Computed values

amorphous indium-gallium oxide (1:1 In:Ga), O atom (bonded to 1 In and 2 Ga; 3.70 Å from the defect) at an O vacancy holding one H (charge -1; as H on metal; the missing O was bonded to 4 In; nearest metals In at 2.0 Å, In at 2.1 Å, In at 2.3 Å, In at 2.4 Å and In at 3.8 Å) by DFT (r2SCAN) (remark: such values missed their lab check; a learned potential made the glass; it may ionize in a larger cell; metals trap two of the electrons, and in HSE06 such forms are almost never as stable as charge +1) → quadrupole coupling C_Q of ¹⁷O 4.95 MHz, field-gradient asymmetry η 0.35
NiAl (Pm-3m), Y migration by the vacancy mechanism, starting from Y on Ni's site and a vacancy of Ni, whose lowest pair has Y moved to Al's site by PBEsol on r2SCAN geometries (remark: the same calculation in r2SCAN missed its lab check; may not be converged with the cell's size; an upper bound) → activation energy of diffusion at a fixed vacancy concentration 2.14 eV
C (Fd-3m), vacancy of C next to a vacancy of C, net spin 0 μB at charge +2 and 1 μB at charge +1 by DFT (r2SCAN) (remark: one charge would lose its carrier to a band; this method missed its lab check) → transition level above valence band (+2/+1) -0.16 eV, transition level below conduction band (+2/+1) 4.52 eV
alpha-quartz SiO2, v_O-v_O complex, net magnetization 1 μB (q = +3), 0 μB (q = +2), metastable geometry for q = +2 by DD-r2SCAN (remark: one charge is never the lowest (negative U); an unsure charge correction; such values missed their lab check) → vertical emission energy if radiative (electron capture at charge +3) 3.85 eV, vertical photoionization energy (electron release from charge +2) 8.73 eV, vertical emission energy if radiative (hole capture at charge +2) 1.85 eV, vertical photoionization energy (hole release from charge +3) 6.73 eV
cubic PtAl intermetallic (P213, cubic), suspended (100)-oriented film, 1.22 nm in thickness,, 10 atomic layers, Al/Pt termination on both surfaces, each cut 0.92 Å above the next Al/Pt layer, ordered H adlayer on the top surface at 4.2 atoms/nm², T = 300 K, transport along the higher-conductance in-plane <100> direction by PBEsol on rescaled r2SCAN geometries (remark: not checked against measurements) → ballistic conductance per width 4.88 G₀/nm, ballistic conductance per cross-sectional area 0.311 ×10¹⁵ S/m², ratio to the bulk's ballistic conductance per area 1.49, ratio to the bulk's conductivity (at the same constant relaxation time) 1.41, ratio to the clean film's ballistic conductance (along the same crystal direction) 0.975
vacuum-separated Hf0.5Zr0.5O2 (011) slab containing 8 cation planes and constructed from the non-centrosymmetric orthorhombic structure (space group Pca2_1), spontaneous polarization along c, Hf and Zr on alternating atomic planes, 2:1 F-for-O exchange, 3 O replaced per 37 Å² of each surface by r2SCAN+rVV10 (remark: not checked against measurements; the k-mesh can miss a band edge) → electron affinity (from the bulk band edge, polarization's negative face) 4.86 eV
the transition state of the gas-phase ligand exchange Pt(CH3)Cl(CO)2 + Al(CH3)3 → Pt(CH3)2(CO)2 + Al(CH3)2Cl, singlet path by ωB97X-D3(BJ) → Al-Cl distance (forming bond) 2.32 Å, Al-Cl Mayer bond order (forming bond) 0.55
monoclinic ordered Sc0.125Al0.875N (Cm, monoclinic), Ir_Al center, atomically ordered alloy, substitution at the 2a Wyckoff site, 4 neighbouring N atoms, average site–N distance 1.91 Å by DD-RSH-CAM → emission width at 300 K (electron capture at charge +1) 0.62 eV
β-Si3N4(0001) (6.0 NH2, 6.0 NH per nm²) after NH2 → F exchange at 4.0 per nm², one impact of a neutral 50 eV Ar atom, normal incidence, impact line 1.43 Å from a F atom 0.2 Å below the top and 1.64 Å from a H atom 0.8 Å below the top, slab at 0 K, at peak force on the projectile by RPBE on r2SCAN geometries (remark: not checked against measurements; one trajectory, not a mean) → potential energy (relative to the slab at rest and the projectile far away) 21.25 eV
the reaction CH3CH2I* → C2H5* + I* on Rh(111) precovered with 1.9 (MeCp) per nm², 1.57 nm² cell by r2SCAN+rVV10//rev-vdW-DF2 (remark: the same calculation in rev-vdW-DF2 missed its lab check on clean surfaces' barriers; the slab's lower magnetic state isn't used; the clean surface's cell may differ in width) → energy of the transition state less that on the clean surface, both relative to the gas 0.19 eV
Ge(110):H, one H on each top Ge atom, after substituting Cl for 6.6 H per nm², removal of one surface atom as GeCl4(g), 1.36 nm² supercell by HSE06//r2SCAN+rVV10 (remark: not checked against measurements; an upper bound) → removal energy (at the easiest site found, with any ligands taken from the surface) 2.45 eV
hydroxylated α-Al2O3(0001) surface (15.3 bridging OH nm⁻²), reaction O-H* + O-Hf(OH)3* → (O)2Hf(OH)2* + H2O (condensation; following O-H* + HfCl4 → O-HfCl3* + HCl and then O-HfCl3* + H2O → O-HfCl2(OH)* + HCl and then O-HfCl2(OH)* + H2O → O-HfCl(OH)2* + HCl and then O-HfCl(OH)2* + H2O → O-Hf(OH)3* + HCl; the grafted Hf is bonded to one O and two OH of the surface), 1.37 nm² supercell by rev-vdW-DF2//r2SCAN+rVV10 (remark: not checked against measurements) → reaction energy (to the separated products, at the best site found) 1.04 eV